Cu(111) (bare) versus SiOCH, represented by methylated amorphous SiO2 with 2.8 Si–CH3 and 1.4 OH per nm², initial uptake of RuO4 after the inhibitor 1,2,4-triazole (100 Pa; a full layer wherever it stays), at 10 Pa precursor; transition-state theory on rev-vdW-DF2//r2SCAN+rVV10 (no better than guessing on published processes) (remark: this method missed its lab check on sticking probabilities; first steps on ideal surfaces, not a film's selectivity; one patch of a glass that a learned potential made; the slab may have a lower form; this approach missed its lab check on selectivity; uptake on Cu(111) is rough; uptake on SiOCH may be too low); log10 of the uptake rate on Cu(111) over that on SiOCH (150 °C): 8.2; log10 of the uptake rate on Cu(111) over that on SiOCH (250 °C): 6.3